Relaxed structures from a DFT study of these cases:
- C on O's site with added F near the interface of amorphous SiO2 on amorphous InGaZnO4
- C on O's site near the interface of amorphous SiO2 on amorphous InGaZnO4

They can include metastable forms and reference structures, such as a clean host or a free molecule. Learned potentials proposed many of the starting structures, and made any amorphous part.

A periodic cell (CFGa20In20O149Si35Zn20, charge +3), relaxed in r2SCAN:
246
Lattice="11 0 0 0 11 0 0 0 26.3236" pbc="T T T"
Si 9.35 10.088 0.14
O 4.751 10.259 0.119
O 7.655 9.945 0.218
O 6.748 1.882 0.428
O 1.576 7.457 0.53
O 9.793 0.543 0.551
Zn 8.879 2.151 0.607
O 4.665 3.735 0.59
Zn 0.472 5.77 0.568
Ga 6.308 0.145 0.72
O 2.176 2.486 0.757
In 5.401 5.788 0.877
O 2.1 10.378 0.86
O 9.563 6.024 0.976
O 6.578 7.5 1.185
O 10.04 9.024 1.198
In 8.597 7.572 1.807
Ga 0.955 8.723 1.874
Zn 3.055 3.853 1.963
In 1.948 0.988 2.214
O 9.133 3.258 2.175
O 1.136 4.74 2.206
O 6.087 10.771 2.497
Zn 4.677 9.342 2.646
O 4.342 5.409 2.684
O 2.798 8.43 2.837
Ga 10.767 3.616 2.867
O 6.03 2.839 3.138
O 0.086 7.492 3.124
O 0.786 10.209 3.23
O 0.56 2.04 3.388
Zn 7.907 2.512 3.411
O 3.558 10.918 3.365
O 3.227 2.536 3.486
O 8.2 8.489 3.634
Ga 5.596 4.507 3.752
Zn 3.738 6.97 3.751
Zn 7.517 10.268 3.755
Zn 0.919 5.915 3.861
In 5.114 1.18 3.979
O 7.066 5.598 3.955
O 8.627 0.825 4.103
Ga 2.343 9.769 4.146
O 5.185 8.224 4.287
O 10.456 4.551 4.515
In 10.696 0.587 4.617
Zn 6.917 7.403 4.781
In 10.005 8.188 4.751
O 2.49 6.152 5.033
Ga 2.62 2.166 5.181
O 6.313 10.868 5.273
In 8.448 4.875 5.404
O 1.766 0.553 5.495
O 7.399 3.03 5.451
O 4.841 4.559 5.462
O 2.723 9.032 5.764
O 10.028 9.962 5.768
O 8.7 6.891 5.873
O 4.334 1.823 5.956
Zn 5.138 9.345 5.95
In 8.008 1.092 6.206
Zn 10.944 3.644 6.24
O 0.264 7.214 6.178
O 10.155 1.853 6.274
Ga 3.266 4.971 6.337
O 1.975 3.524 6.368
Ga 2.022 7.5 6.526
Ga 5.751 3.354 6.591
O 6.363 8.014 6.905
O 9.609 4.743 7.328
In 2.147 10.494 7.309
O 6.865 4.733 7.388
Ga 9.995 6.676 7.443
O 6.315 1.8 7.551
O 3.108 6.368 7.559
Ga 4.661 0.959 7.729
Zn 10.012 9.877 7.682
O 4.388 10.113 7.658
O 4.164 3.816 7.932
Zn 6.026 6.361 7.859
O 7.998 10.706 7.904
Ga 7.509 8.894 8.048
Zn 10.542 1.684 8.247
O 9.21 8.183 8.299
O 1.744 8.65 8.272
O 2.861 1.248 8.357
Ga 2.463 3.061 8.372
O 0.391 10.965 8.441
O 8.715 2.206 8.529
Ga 8.104 3.948 8.56
O 0.66 3.26 8.835
O 0.335 6.237 8.789
Ga 7.233 1.153 9.195
In 2.194 6.984 9.441
O 5.239 0.793 9.646
Ga 10.772 4.714 9.599
C 5.52 6.799 9.736
Zn 4.982 3.405 9.802
O 4.49 7.519 9.844
O 6.821 8.995 9.791
In 4.84 9.72 9.842
O 6.812 3.269 9.871
O 8.919 5.046 9.868
Zn 0.867 9.619 9.955
O 3.16 3.085 10.276
F 3.125 5.637 10.7
O 2.932 10.089 10.723
In 2.929 1.12 10.843
O 10.283 10.312 10.849
O 7.742 0.599 10.907
O 6.108 6.4 10.871
O 1.394 8.072 11.151
In 8.351 9.565 11.156
O 0.443 4.997 11.324
Ga 8.054 5.819 11.296
O 9.66 2.588 11.434
Zn 2.193 4.104 11.572
Ga 10.43 0.938 11.742
In 7.63 2.591 11.746
O 8.882 7.386 11.733
O 1.148 1.657 11.879
O 4.78 8.619 12.206
O 5.616 2.556 12.318
In 0.251 6.898 12.424
Zn 10.49 3.871 12.635
O 7.513 4.648 12.563
Ga 5.243 6.868 12.555
In 2.667 9.026 12.763
O 3.485 1.062 12.915
O 4.471 5.386 13.21
O 7.582 9.455 13.216
O 9.83 0.113 13.367
Si 4.948 1.536 13.431
O 2.24 6.837 13.399
O 2.225 4.112 13.494
O 5.894 0.222 13.554
O 10.169 5.583 13.66
Zn 8.646 7.912 13.674
O 10.519 8.473 13.677
Ga 5.701 9.385 13.693
O 1.336 10.37 13.739
Zn 7.861 0.274 14.022
In 1.754 1.868 13.982
Si 2.975 5.486 13.976
O 8.051 2.223 14.095
O 10.737 2.7 14.135
In 6.093 3.944 14.08
O 6.268 7.4 14.097
Si 10.803 10.009 14.123
O 4.002 9.249 14.576
O 4.881 2.429 14.748
Si 9.374 2.633 15.01
Si 9.679 5.543 15.207
O 8.477 6.723 15.277
O 9.007 4.124 15.543
O 3.285 5.621 15.539
Si 6.807 6.649 15.505
O 6.337 5.163 15.628
O 10.315 10.133 15.675
O 2.008 2.074 15.943
O 9.635 1.634 16.242
O 10.896 5.831 16.192
Si 3.942 9.742 16.152
O 5.346 10.556 16.25
O 7.835 10.845 16.363
O 2.639 10.602 16.476
Si 9.447 0.083 16.661
O 6.399 7.54 16.764
Si 2.361 1.078 17.142
O 4.303 3.745 17.086
Si 3.479 5.11 17.073
Si 6.452 0.209 17.227
O 4.032 8.534 17.195
O 6.212 1.8 17.346
O 1.976 4.964 17.663
Si 0.47 5.562 17.691
Si 5.144 7.55 17.834
O 4.393 6.136 17.939
O 3.694 1.434 18.01
Si 4.881 2.535 17.966
O 1.14 1.004 18.187
O 9.823 10.803 18.185
O 0.497 7.032 18.353
O 10.478 4.565 18.49
O 6.47 10.549 18.694
Si 10.829 0.747 19.075
O 5.79 8.082 19.221
O 9.967 2.093 19.322
O 5.321 3.086 19.422
O 2.582 8.069 19.65
Si 10.278 3.603 19.785
Si 1.12 7.384 19.793
Si 5.881 9.592 19.869
O 4.346 9.932 20.267
O 3.105 4.027 20.417
O 0.24 0.045 20.453
O 0.634 3.505 20.645
O 1.287 6.017 20.623
O 0.152 8.418 20.562
Si 4.684 3.862 20.681
O 9.092 4.174 20.749
O 5.25 5.375 20.865
Si 3.331 8.832 20.877
Si 1.751 4.553 21.1
O 6.726 9.746 21.227
Si 0.609 9.762 21.356
O 2.193 9.635 21.699
O 4.084 7.69 21.764
O 4.947 3.024 22.035
Si 5.019 6.407 22.091
Si 8.82 3.973 22.331
O 6.495 6.93 22.462
O 7.527 3.051 22.57
O 1.919 4.641 22.699
O 10.838 9.863 22.75
O 6.069 0.826 22.813
Si 6.749 10.358 22.756
O 8.918 8.04 22.899
Si 6.095 2.419 22.994
O 10.168 3.403 23.016
O 8.558 5.403 23.133
O 8.324 10.599 23.094
O 4.359 5.557 23.336
Si 7.863 6.89 23.277
Si 9.445 9.495 23.433
O 6.071 9.382 23.834
Si 2.914 5.028 23.896
O 5.756 2.828 24.534
Si 10.588 3.393 24.586
O 2.336 6.321 24.712
O 0.752 2.304 24.844
O 2.975 3.681 24.821
O 7.578 6.945 24.889
O 9.724 9.472 25.019
O 2.827 9.068 25.09
O 3.003 0.891 25.183
O 10.928 4.878 25.196
O 9.145 3.128 25.325
Si 2.259 2.346 25.452
In 8.727 5.234 25.607
In 6.166 8.455 25.623
Si 2.749 7.544 25.689
Si 3.152 10.438 25.927
Si 5.963 3.187 26.093
O 4.308 7.251 26.147
O 6.89 4.534 26.302

A periodic cell (CFGa20In20O149Si35Zn20, charge +3), relaxed in r2SCAN:
246
Lattice="11 0 0 0 11 0 0 0 26.3236" pbc="T T T"
Si 9.356 10.096 0.14
O 4.762 10.263 0.112
O 7.662 9.942 0.221
O 6.75 1.882 0.427
O 1.585 7.457 0.521
O 9.789 0.548 0.569
Zn 8.874 2.158 0.609
O 4.671 3.732 0.592
Zn 0.469 5.778 0.572
Ga 6.316 0.143 0.73
O 2.184 2.483 0.752
In 5.403 5.789 0.874
O 2.108 10.374 0.851
O 9.557 6.032 0.977
O 6.563 7.513 1.188
O 10.051 9.023 1.186
In 8.585 7.591 1.787
Ga 0.971 8.726 1.859
Zn 3.059 3.847 1.96
In 1.96 0.984 2.207
O 9.133 3.255 2.187
O 1.14 4.733 2.2
O 6.106 10.767 2.508
O 4.347 5.402 2.686
Zn 4.707 9.331 2.658
O 2.833 8.424 2.831
Ga 10.777 3.605 2.861
O 0.122 7.487 3.11
O 6.051 2.821 3.166
O 0.803 10.202 3.213
O 0.565 2.027 3.379
Zn 7.921 2.496 3.429
O 3.573 10.918 3.352
O 3.233 2.535 3.487
O 8.221 8.499 3.623
Ga 5.6 4.493 3.75
Zn 3.76 6.967 3.754
Zn 7.529 10.271 3.783
O 7.061 5.598 3.935
Zn 0.932 5.905 3.853
In 5.121 1.169 4.003
Ga 2.36 9.766 4.133
O 8.629 0.83 4.15
O 5.209 8.213 4.309
O 10.468 4.545 4.508
In 10.705 0.574 4.614
In 10.038 8.177 4.731
Zn 6.942 7.407 4.787
O 2.498 6.142 5.037
Ga 2.622 2.146 5.177
O 6.322 10.867 5.293
In 8.461 4.895 5.355
O 1.774 0.532 5.481
O 7.405 3.062 5.521
O 4.841 4.532 5.454
O 2.742 9.024 5.747
O 8.708 6.913 5.838
O 10.094 9.933 5.76
O 4.321 1.799 5.968
Zn 5.177 9.342 5.978
Zn 10.924 3.628 6.243
O 0.296 7.182 6.173
In 8.018 1.109 6.262
O 10.186 1.83 6.273
Ga 3.256 4.93 6.303
O 1.961 3.513 6.355
Ga 2.064 7.489 6.519
Ga 5.763 3.37 6.63
O 6.318 7.987 6.975
O 9.544 4.75 7.279
In 2.145 10.465 7.294
Ga 10.011 6.645 7.426
O 6.702 4.799 7.515
O 3.324 6.394 7.51
O 6.282 1.778 7.579
Ga 4.647 0.922 7.746
Zn 5.527 6.379 7.741
Zn 9.972 9.843 7.667
O 4.381 10.078 7.687
O 4.13 3.81 7.93
O 8.009 10.651 7.905
Ga 7.504 8.819 8.105
Zn 10.521 1.627 8.248
O 1.807 8.577 8.232
O 9.227 8.124 8.314
O 2.847 1.221 8.355
O 8.688 2.211 8.441
Ga 2.459 3.027 8.364
O 0.389 10.898 8.421
Ga 8.078 3.992 8.537
O 0.435 6.108 8.698
O 0.663 3.18 8.818
Ga 7.219 1.205 9.229
In 2.205 6.952 9.435
Ga 10.855 4.638 9.617
O 4.866 7.27 9.619
O 5.185 0.77 9.693
Zn 5.007 3.368 9.781
O 6.849 9.049 9.847
O 6.837 3.194 9.87
O 9.047 4.9 9.886
In 4.84 9.661 9.876
O 6.722 6.205 9.992
Zn 0.902 9.637 9.963
O 3.181 3.092 10.272
C 5.693 6.76 10.463
F 3.209 5.688 10.699
O 2.89 10.073 10.673
In 2.989 1.108 10.827
O 7.769 0.649 10.918
O 10.321 10.343 10.857
O 1.392 8.052 11.114
Ga 8.174 5.802 11.23
In 8.388 9.627 11.157
O 0.539 5.002 11.313
O 9.71 2.607 11.456
Zn 2.299 4.131 11.596
O 8.989 7.37 11.709
Ga 10.47 0.958 11.768
In 7.676 2.635 11.786
O 1.197 1.654 11.886
O 4.71 8.673 12.152
O 5.633 2.548 12.32
In 0.223 6.911 12.396
Ga 5.263 6.863 12.427
O 7.402 4.735 12.482
Zn 10.626 3.859 12.643
In 2.644 9.03 12.772
O 3.519 1.018 12.903
O 4.429 5.442 13.202
O 7.58 9.445 13.17
O 9.828 0.104 13.367
Si 4.969 1.521 13.433
O 2.195 6.874 13.409
O 2.219 4.143 13.51
O 5.915 0.213 13.586
O 10.177 5.561 13.635
Zn 8.65 7.913 13.631
Ga 5.685 9.371 13.647
O 10.526 8.476 13.69
O 1.333 10.383 13.75
Zn 7.867 0.266 14.024
In 1.79 1.837 13.984
In 5.981 4.004 14.013
Si 2.948 5.535 13.985
O 6.231 7.414 14.033
O 8.081 2.219 14.052
O 10.768 2.678 14.142
Si 10.801 10.01 14.136
O 4.002 9.255 14.567
O 4.854 2.438 14.73
Si 9.385 2.632 14.989
Si 9.667 5.543 15.178
O 8.457 6.721 15.216
Si 6.783 6.662 15.44
O 9.01 4.121 15.518
O 3.277 5.659 15.543
O 6.324 5.172 15.577
O 10.313 10.14 15.685
O 2.013 2.078 15.942
Si 3.94 9.746 16.142
O 9.622 1.642 16.234
O 10.869 5.849 16.181
O 5.334 10.567 16.258
O 7.828 10.853 16.354
O 2.636 10.606 16.469
Si 9.438 0.094 16.662
O 6.383 7.548 16.707
Si 2.36 1.08 17.141
O 4.285 3.757 17.075
Si 3.47 5.129 17.071
Si 6.446 0.225 17.22
O 4.022 8.534 17.182
O 6.204 1.816 17.33
O 1.962 4.986 17.653
Si 0.452 5.576 17.677
Si 5.149 7.557 17.805
O 4.4 6.143 17.934
O 3.691 1.444 18.009
Si 4.873 2.549 17.953
O 1.134 1.006 18.181
O 9.811 10.817 18.186
O 0.478 7.042 18.348
O 10.47 4.573 18.481
O 6.476 10.574 18.691
Si 10.824 0.756 19.072
O 5.811 8.095 19.183
O 9.965 2.103 19.32
O 5.318 3.101 19.408
O 2.576 8.067 19.638
Si 10.277 3.614 19.779
Si 1.11 7.39 19.785
Si 5.886 9.598 19.85
O 4.348 9.926 20.242
O 0.239 0.055 20.45
O 3.11 4.049 20.411
O 0.638 3.512 20.632
O 1.276 6.025 20.62
O 0.149 8.428 20.555
Si 4.689 3.873 20.672
O 9.098 4.186 20.75
O 5.266 5.381 20.86
Si 3.331 8.832 20.859
Si 1.75 4.563 21.092
O 6.722 9.745 21.215
Si 0.612 9.77 21.348
O 4.089 7.692 21.748
O 2.197 9.639 21.684
O 4.951 3.03 22.025
Si 5.024 6.412 22.084
Si 8.823 3.981 22.33
O 6.497 6.937 22.466
O 7.53 3.059 22.567
O 1.917 4.641 22.692
O 10.846 9.867 22.745
Si 6.752 10.362 22.742
O 6.073 0.831 22.799
O 8.923 8.046 22.904
Si 6.097 2.424 22.985
O 10.17 3.41 23.018
O 8.559 5.409 23.138
O 8.328 10.605 23.074
O 4.358 5.56 23.324
Si 7.866 6.899 23.281
Si 9.45 9.506 23.425
O 6.079 9.389 23.827
Si 2.915 5.029 23.887
O 5.758 2.828 24.529
Si 10.591 3.397 24.587
O 2.335 6.323 24.7
O 0.756 2.307 24.843
O 2.978 3.684 24.816
O 7.58 6.954 24.893
O 9.728 9.499 25.012
O 2.84 9.068 25.081
O 3.008 0.892 25.177
O 10.93 4.882 25.2
O 9.149 3.13 25.328
Si 2.265 2.347 25.446
In 8.729 5.238 25.604
In 6.159 8.463 25.616
Si 2.755 7.543 25.676
Si 3.162 10.438 25.92
Si 5.965 3.186 26.087
O 4.313 7.244 26.131
O 6.89 4.535 26.295

A periodic cell (CFGa20In20O149Si35Zn20, charge +3), relaxed in r2SCAN:
246
Lattice="11 0 0 0 11 0 0 0 26.3236" pbc="T T T"
O 6.886 4.54 -0.002
Si 9.344 10.091 0.125
O 4.724 10.266 0.142
O 7.648 9.959 0.206
O 6.746 1.894 0.445
O 9.798 0.548 0.513
Zn 0.47 5.788 0.541
O 1.564 7.474 0.527
Zn 8.88 2.151 0.593
O 4.653 3.748 0.595
Ga 6.297 0.154 0.7
O 2.151 2.501 0.749
In 5.394 5.803 0.868
O 2.069 10.389 0.851
O 9.565 6.037 0.969
O 6.588 7.503 1.179
O 10.029 9.042 1.2
In 8.604 7.577 1.815
Zn 3.041 3.878 1.943
Ga 0.939 8.751 1.862
O 9.14 3.278 2.147
In 1.919 1.009 2.199
O 1.135 4.774 2.193
O 6.069 10.806 2.479
Zn 4.639 9.388 2.6
O 4.324 5.451 2.67
O 2.763 8.467 2.827
Ga 10.762 3.655 2.851
O 6.021 2.895 3.116
O 0.061 7.528 3.125
O 0.763 10.252 3.222
O 3.535 10.953 3.349
O 0.566 2.088 3.394
Zn 7.895 2.556 3.374
O 3.226 2.573 3.463
O 8.188 8.53 3.623
Ga 5.585 4.56 3.733
Zn 3.717 7.01 3.73
Zn 7.506 10.312 3.722
Zn 0.911 5.954 3.843
In 5.093 1.231 3.934
O 7.062 5.645 3.933
O 8.624 0.866 4.065
Ga 2.32 9.805 4.137
O 5.159 8.276 4.246
O 10.441 4.597 4.493
In 10.687 0.632 4.609
Zn 6.892 7.451 4.746
In 9.985 8.231 4.753
O 2.475 6.204 5.028
Ga 2.6 2.22 5.153
O 6.3 10.933 5.235
O 7.386 3.072 5.418
O 4.833 4.632 5.443
In 8.438 4.92 5.391
O 1.761 0.604 5.48
O 2.675 9.073 5.761
O 10.014 10.01 5.762
O 4.332 1.9 5.92
O 8.679 6.934 5.873
Zn 5.126 9.41 5.89
In 8 1.138 6.157
Zn 10.927 3.694 6.223
O 0.238 7.262 6.189
O 10.134 1.904 6.259
O 1.953 3.57 6.348
Ga 3.251 5.018 6.329
Ga 5.745 3.398 6.542
Ga 1.992 7.54 6.521
O 6.357 8.077 6.833
O 6.867 4.767 7.346
O 9.604 4.79 7.313
In 2.12 10.556 7.299
Ga 9.975 6.714 7.447
O 6.296 1.848 7.534
O 3.006 6.383 7.578
O 4.367 10.178 7.581
Ga 4.636 1.025 7.673
Zn 10.031 9.919 7.679
Zn 6.092 6.427 7.794
O 7.977 10.744 7.837
O 4.133 3.899 7.887
Ga 7.51 8.931 7.992
Zn 10.52 1.751 8.245
O 2.862 1.329 8.324
O 9.205 8.239 8.281
O 1.737 8.722 8.301
O 0.378 0.039 8.421
Ga 2.427 3.13 8.356
O 8.682 2.247 8.516
Ga 8.078 3.987 8.553
O 0.632 3.333 8.845
O 0.295 6.307 8.832
Ga 7.235 1.118 9.108
In 2.153 7.037 9.457
O 5.197 0.796 9.611
Ga 10.726 4.781 9.629
Zn 4.96 3.666 9.719
C 5.5 6.805 9.655
O 4.45 7.549 9.71
O 6.804 9 9.717
In 4.83 9.705 9.714
O 6.763 3.384 9.861
O 8.874 5.092 9.85
Zn 0.927 9.688 9.982
O 3.159 3.233 10.243
O 2.955 10.213 10.636
O 7.732 0.552 10.797
In 3.237 1.238 10.772
O 5.896 6.305 10.794
O 10.326 10.334 10.84
F 3.211 5.76 10.856
In 8.376 9.512 11.114
O 1.547 8.126 11.236
Ga 7.887 5.812 11.268
O 9.66 2.57 11.377
O 0.427 5.009 11.354
In 7.597 2.506 11.644
Zn 1.879 3.752 11.61
Ga 10.505 0.97 11.724
O 8.701 7.368 11.684
O 1.267 1.706 11.802
O 5.601 2.341 12.236
Ga 4.294 6.708 12.169
O 4.678 8.521 12.196
O 7.675 4.513 12.53
Zn 10.186 3.974 12.614
In 0.523 6.884 12.554
In 2.834 9.567 12.742
O 3.517 0.854 12.927
O 7.635 9.434 13.113
O 4.637 5.234 13.242
O 9.819 0.133 13.322
O 2.55 6.562 13.285
Si 4.997 1.401 13.443
O 2.346 3.876 13.498
O 5.874 0.049 13.627
Zn 8.598 7.81 13.633
O 10.532 8.469 13.581
O 10.252 5.636 13.683
Ga 5.761 9.136 13.682
O 1.275 10.489 13.779
Zn 7.827 0.214 13.976
In 1.724 1.801 14.006
O 10.724 2.689 14.027
Si 3.152 5.189 14.012
O 8.04 2.179 14.083
In 6.236 3.894 14.086
Si 10.747 10 14.078
O 6.415 7.522 14.345
O 3.982 9.241 14.573
O 4.956 2.388 14.693
Si 9.395 2.583 14.958
Si 9.752 5.521 15.235
O 8.591 6.697 15.364
O 9.067 4.085 15.488
O 6.433 5.14 15.622
O 3.313 5.434 15.573
Si 6.909 6.641 15.624
O 10.251 10.057 15.625
O 2.084 1.955 15.954
O 9.684 1.576 16.176
O 0.01 5.728 16.187
Si 3.97 9.655 16.168
O 5.33 10.522 16.306
O 7.83 10.813 16.375
Si 9.441 0.038 16.632
O 2.654 10.473 16.575
O 6.558 7.353 17.016
O 4.353 3.648 17.131
Si 3.517 5.003 17.131
O 4.14 8.389 17.131
Si 2.4 0.979 17.181
Si 6.461 0.141 17.261
O 6.245 1.732 17.42
O 2.013 4.867 17.727
Si 0.523 5.497 17.71
Si 5.195 7.439 17.91
Si 4.908 2.449 18.032
O 4.398 6.044 18.003
O 3.721 1.349 18.062
O 9.845 10.774 18.15
O 1.161 0.971 18.208
O 0.545 6.986 18.332
O 10.484 4.541 18.498
O 6.497 10.453 18.716
Si 10.83 0.716 19.061
O 9.972 2.065 19.306
O 5.72 8.023 19.33
O 5.327 3.02 19.488
O 2.59 8.077 19.638
Si 10.268 3.573 19.785
Si 1.141 7.363 19.777
Si 5.869 9.551 19.91
O 4.344 9.94 20.308
O 0.206 0.01 20.447
O 3.091 3.968 20.436
O 0.152 8.381 20.544
O 1.321 6 20.611
O 0.613 3.494 20.664
Si 4.667 3.826 20.715
O 9.067 4.135 20.734
O 5.219 5.346 20.883
Si 3.321 8.829 20.883
Si 1.744 4.531 21.105
Si 0.589 9.73 21.344
O 6.722 9.728 21.262
O 2.17 9.619 21.699
O 4.049 7.674 21.78
O 4.916 3.015 22.087
Si 4.995 6.398 22.093
Si 8.799 3.957 22.318
O 6.472 6.928 22.452
O 7.509 3.036 22.574
O 1.907 4.642 22.705
O 10.817 9.831 22.738
O 6.055 0.817 22.842
Si 6.734 10.35 22.78
O 8.893 8.028 22.891
Si 6.082 2.41 23.018
O 10.151 3.398 23.007
O 8.537 5.391 23.108
O 8.308 10.588 23.129
Si 7.841 6.874 23.261
O 4.35 5.558 23.354
Si 9.429 9.474 23.433
Si 2.902 5.031 23.901
O 6.041 9.38 23.854
O 5.755 2.826 24.558
Si 10.573 3.398 24.573
O 2.324 6.321 24.723
O 0.738 2.309 24.833
O 2.964 3.684 24.826
O 7.56 6.927 24.875
O 9.718 9.44 25.019
O 2.815 9.076 25.085
O 2.989 0.899 25.183
O 10.914 4.884 25.182
O 9.13 3.136 25.316
Si 2.242 2.352 25.445
In 8.718 5.238 25.607
In 6.17 8.447 25.626
Si 2.739 7.554 25.687
Si 3.132 10.445 25.925
Si 5.957 3.196 26.111
O 4.298 7.267 26.151

A periodic cell (CFGa20In20O149Si35Zn20, charge +2, net moment 1 μB), relaxed in r2SCAN:
246
Lattice="11 0 0 0 11 0 0 0 26.3236" pbc="T T T"
Si 9.348 10.089 0.131
O 4.77 10.28 0.08
O 7.654 9.958 0.203
O 6.752 1.892 0.416
O 9.793 0.55 0.517
O 1.581 7.468 0.515
Zn 8.878 2.157 0.611
O 4.668 3.742 0.58
Zn 0.476 5.779 0.571
Ga 6.311 0.156 0.725
O 2.185 2.495 0.738
O 2.121 10.396 0.838
In 5.407 5.797 0.884
O 9.568 6.031 0.972
O 6.596 7.501 1.173
O 10.039 9.029 1.186
In 8.61 7.573 1.828
Ga 0.965 8.72 1.878
Zn 3.052 3.86 1.963
In 1.96 0.995 2.201
O 9.121 3.267 2.174
O 1.135 4.742 2.194
O 6.099 10.773 2.496
O 4.339 5.41 2.68
Zn 4.694 9.342 2.675
O 2.799 8.433 2.834
Ga 10.765 3.615 2.854
O 6.039 2.838 3.143
O 0.079 7.481 3.103
O 0.79 10.208 3.2
O 0.541 2.026 3.347
O 3.57 10.922 3.343
Zn 7.913 2.515 3.433
O 3.214 2.535 3.471
O 8.211 8.505 3.637
Ga 5.604 4.509 3.747
Zn 3.74 6.977 3.754
Zn 7.521 10.278 3.78
O 7.063 5.618 3.926
Zn 0.911 5.911 3.868
In 5.119 1.182 3.996
O 8.622 0.839 4.133
Ga 2.343 9.793 4.141
O 5.196 8.217 4.29
O 10.459 4.55 4.5
In 10.694 0.584 4.605
Zn 6.931 7.417 4.812
In 10.029 8.187 4.751
O 2.488 6.143 5.028
Ga 2.615 2.153 5.171
O 6.314 10.873 5.279
O 4.841 4.543 5.447
In 8.454 4.908 5.366
O 1.769 0.53 5.457
O 7.404 3.073 5.49
O 2.736 9.026 5.739
O 10.091 9.948 5.764
O 4.314 1.807 5.949
O 8.705 6.92 5.85
Zn 5.159 9.35 5.963
Zn 10.923 3.639 6.245
O 0.293 7.175 6.171
In 8.016 1.117 6.255
O 10.182 1.841 6.263
O 1.957 3.519 6.344
Ga 3.252 4.936 6.298
Ga 2.059 7.497 6.526
Ga 5.767 3.386 6.624
O 6.313 7.986 6.94
O 9.549 4.753 7.282
In 2.139 10.475 7.292
Ga 10.016 6.648 7.441
O 6.288 1.794 7.548
O 6.721 4.808 7.499
O 3.322 6.4 7.501
Ga 4.651 0.935 7.726
Zn 5.525 6.378 7.73
Zn 9.963 9.855 7.678
O 4.373 10.091 7.66
O 4.136 3.815 7.923
O 7.995 10.653 7.899
Ga 7.494 8.815 8.088
Zn 10.519 1.635 8.243
O 1.804 8.582 8.232
O 2.852 1.23 8.345
O 9.222 8.13 8.316
O 8.683 2.207 8.437
Ga 2.462 3.035 8.363
O 0.386 10.909 8.423
Ga 8.083 3.992 8.543
O 0.439 6.119 8.711
O 0.664 3.181 8.813
Ga 7.214 1.188 9.219
In 2.225 6.955 9.443
Ga 10.871 4.639 9.622
O 4.896 7.187 9.595
O 5.217 0.785 9.655
Zn 5.006 3.343 9.777
O 6.834 9.035 9.828
In 4.83 9.672 9.847
O 6.838 3.199 9.865
O 9.063 4.878 9.898
O 6.777 6.192 10.011
Zn 0.908 9.633 9.959
O 3.177 3.097 10.274
C 5.719 6.713 10.457
O 2.89 10.081 10.684
In 2.95 1.115 10.835
F 3.212 5.709 10.758
O 7.777 0.639 10.918
O 10.326 10.326 10.864
O 1.396 8.051 11.123
In 8.388 9.601 11.124
O 0.545 4.989 11.326
Ga 8.202 5.783 11.251
O 9.705 2.595 11.472
Zn 2.309 4.135 11.61
O 9.018 7.352 11.724
Ga 10.461 0.942 11.763
In 7.671 2.631 11.769
O 1.178 1.661 11.907
O 4.704 8.639 12.155
O 5.635 2.54 12.326
Ga 5.253 6.836 12.412
In 0.227 6.904 12.4
O 7.418 4.715 12.501
Zn 10.633 3.839 12.648
In 2.64 9.024 12.765
O 3.51 1.031 12.913
O 4.438 5.425 13.224
O 7.578 9.434 13.156
O 9.835 0.1 13.38
Si 4.967 1.515 13.437
O 2.195 6.858 13.424
O 2.225 4.128 13.529
O 5.906 0.198 13.581
O 10.184 5.545 13.644
Zn 8.659 7.915 13.629
Ga 5.686 9.351 13.63
O 10.536 8.47 13.715
O 1.339 10.387 13.776
Zn 7.869 0.264 13.957
In 1.78 1.827 13.997
In 6.003 3.989 14.023
Si 2.953 5.524 13.995
O 6.238 7.396 14.029
O 8.075 2.211 14.07
O 10.765 2.678 14.169
Si 10.807 10.007 14.151
O 4.01 9.253 14.572
O 4.875 2.423 14.744
Si 9.378 2.625 15.004
Si 9.667 5.532 15.179
O 8.462 6.713 15.22
Si 6.787 6.653 15.434
O 9.004 4.116 15.535
O 6.326 5.166 15.591
O 3.279 5.657 15.556
O 10.318 10.14 15.701
O 2.019 2.071 15.958
Si 3.946 9.742 16.142
O 10.87 5.84 16.184
O 9.615 1.641 16.256
O 5.33 10.573 16.275
O 7.829 10.838 16.382
O 2.639 10.596 16.487
Si 9.435 0.089 16.671
O 6.391 7.542 16.706
O 4.283 3.754 17.088
Si 3.475 5.129 17.078
Si 6.45 0.225 17.227
Si 2.368 1.072 17.151
O 4.029 8.528 17.183
O 6.213 1.818 17.34
O 1.968 4.992 17.669
Si 0.454 5.574 17.675
Si 5.159 7.553 17.8
O 4.407 6.14 17.944
O 3.699 1.437 18.02
Si 4.878 2.544 17.956
O 1.148 1 18.201
O 9.82 10.81 18.197
O 0.47 7.043 18.346
O 10.475 4.571 18.484
O 6.473 10.583 18.705
Si 10.83 0.75 19.078
O 5.816 8.095 19.182
O 9.973 2.099 19.326
O 5.322 3.095 19.413
O 2.57 8.073 19.631
Si 10.281 3.611 19.779
Si 1.107 7.393 19.779
Si 5.886 9.597 19.851
O 4.348 9.923 20.245
O 3.111 4.048 20.414
O 0.237 0.055 20.463
O 0.64 3.516 20.638
O 1.279 6.029 20.614
O 0.147 8.429 20.556
Si 4.689 3.868 20.673
O 9.096 4.181 20.743
O 5.269 5.374 20.858
Si 3.33 8.829 20.855
Si 1.752 4.569 21.092
O 6.723 9.742 21.216
Si 0.612 9.767 21.354
O 4.084 7.683 21.737
O 2.198 9.633 21.685
O 4.948 3.022 22.025
Si 5.027 6.41 22.078
Si 8.82 3.978 22.324
O 6.499 6.94 22.449
O 7.528 3.052 22.558
O 1.919 4.66 22.69
Si 6.756 10.357 22.743
O 6.075 0.826 22.802
O 10.851 9.858 22.753
O 8.924 8.042 22.881
Si 6.097 2.42 22.985
O 10.167 3.409 23.012
O 8.555 5.407 23.119
O 8.335 10.601 23.067
O 4.364 5.561 23.32
Si 7.866 6.896 23.267
Si 9.448 9.494 23.423
O 6.09 9.376 23.821
Si 2.918 5.041 23.887
O 5.759 2.832 24.523
Si 10.591 3.406 24.582
O 2.347 6.337 24.698
O 0.759 2.318 24.828
O 2.981 3.691 24.803
O 7.585 6.954 24.876
O 9.714 9.466 25.008
O 2.842 9.078 25.073
O 3.01 0.904 25.154
O 10.933 4.892 25.185
O 9.152 3.139 25.326
Si 2.266 2.355 25.437
In 8.729 5.245 25.609
In 6.175 8.469 25.625
Si 2.759 7.557 25.681
Si 3.167 10.453 25.907
Si 5.964 3.195 26.084
O 4.316 7.259 26.14
O 6.888 4.545 26.282
